Computed values

DFT (r2SCAN) gives tetragonal CaCu2BS4 [I-42m] a magnitude of CQ(Cu) of 8.91 MHz, a highest pure quadrupole resonance frequency of copper of 4.45 MHz, an EFG tensor eigenvalue Vzz for B of 0.16 ×10²¹ V/m², a quadrupole asymmetry parameter for boron of 0.00, a magnitude of CQ(B) of 0.156 MHz and a highest pure quadrupole resonance frequency of boron of 0.078 MHz.
DFT (r2SCAN) predicts that hexagonal Nb2Cr3Si [P63/mmc] has a bulk elastic modulus of 240 GPa.
DFT (r2SCAN) gives hexagonal MgZr6Sb2 [P-62m] an average atomic basin volume of magnesium from Bader analysis of 6.5 Å^3, an average atomic basin volume of zirconium from Bader analysis of 22.1 Å^3 and an average atomic basin volume of antimony from Bader analysis of 31.9 Å^3.
hybrid DFT (HSE06) predicts that monoclinic C12H16B2Mg [P21/c] has a theoretical smallest direct band-gap energy Eg,dir of 4.15 eV and a bandgap calculated with spin–orbit coupling (SOC) of 4.11 eV.